DFT results

Crystal  System  Method  Remark  Result
gas-phase reaction CuCp2 → CuCp + Cp  -  ωB97M-V//PBE0-D3(BJ) in PySCF  not checked against measurements  bond-breaking enthalpy at 298 K 171.4 kJ/mol
gas-phase reaction RuCpEt(CO)2 → RuCpEt(CO) + CO  -  PBE0-D3(BJ)  this method missed its lab check  bond-breaking enthalpy at 298 K 160.0 kJ/mol; molar reaction entropy Δ_rS_m at 298 K and 1 bar 150 J/(mol K)
the gas-phase reaction Ga(dmp) → Ga + dmp  dmp: 3-dimethylaminopropyl  r²SCAN-D4//PBE0-D3(BJ)  not checked against measurements  bond-breaking enthalpy at 298 K 275.3 kJ/mol
gas-phase reaction ScCl3(thf) → ScCl3 + THF  thf: tetrahydrofuran  CCSD(T)//PBE0-D3(BJ)  not checked against measurements  bond-breaking enthalpy at 298 K 173.7 kJ/mol
gas-phase reaction Hf(MeCp)2Me(OMe) → Hf(MeCp)2Me + OMe  -  ωB97M(2)//PBE0-D3(BJ)  not checked against measurements  bond-breaking enthalpy at 298 K 452.1 kJ/mol
the gas-phase reaction GeF2 → GeF + F  -  ωB97M-V//PBE0-D3(BJ)  -  bond-breaking enthalpy at 298 K 548.2 kJ/mol; ΔrG (298 K, 1 bar) 512 kJ/mol; ΔrG (500 K, 1 bar) 487 kJ/mol; ΔrG (700 K, 1 bar) 461 kJ/mol
the gas-phase reaction Ga(OAc) → Ga + OAc  -  ωB97M(2)//PBE0-D3(BJ)  not checked against measurements  bond-breaking enthalpy at 298 K 460.2 kJ/mol
the gas-phase reaction AlEt3(CO) → AlEt3 + CO  -  ωB97M(2)//PBE0-D3(BJ)  this method missed its lab check  bond-breaking enthalpy at 298 K 30.2 kJ/mol